{"formula": "orthorhombic AgAu3", "sg": "Cmmm", "case": "neutral Ag self-interstitial (Ag_{i}), Au-rich environment, 32 atoms per supercell", "xc": "HSE06", "remark": "doubtful: it includes the strain energy of another functional's geometry", "defect formation enthalpy ΔH_f [eV]": 3.98}
{"formula": "orthorhombic Ag5IrSc6", "sg": "Immm", "case": "neutral Ir-on-Sc antisite (Ir_{Sc}) (next to 6 Ag, 2 Ir and 6 Sc), 24-site supercell, all Δμ = 0 relative to the elemental phases", "xc": "HSE06", "remark": "doubtful: it includes the strain energy of another functional's geometry", "defect formation enthalpy ΔH_f [eV]": -0.61}
{"formula": "trigonal Al3GaN6Sc2", "sg": "P3m1", "case": "neutral N monovacancy (V_{N}) (site 3 of 6), 48-site supercell, all Δμ = 0 relative to the elemental phases", "xc": "HSE06", "remark": "doubtful: it includes the strain energy of another functional's geometry", "defect formation enthalpy ΔH_f [eV]": 3.56}
{"formula": "rhombohedral MoN2Zr", "sg": "R-3", "case": "neutral Zr monovacancy (V_{Zr}) (site 2 of 2), 48-site supercell, all Δμ = 0 relative to the elemental phases", "xc": "r2SCAN+D3(BJ)", "defect formation enthalpy ΔH_f [eV]": 4.71}